Simulation summary

compound; symmetry; theory; result
Pu2SeF4; R-3m; r2SCAN; "absolute local spin moment on Pu including SOC 4.29 μB; net spin magnetisation including spin-orbit coupling 9.69 μB per formula unit"
Fe2CoPt2; C2/m; r2SCAN; "absolute local spin moment on Fe including SOC 3.21 μB; absolute local spin moment on Co including SOC 2.00 μB; absolute local spin moment on Pt including SOC 0.36 μB; net spin magnetisation including spin-orbit coupling 8.72 μB per formula unit"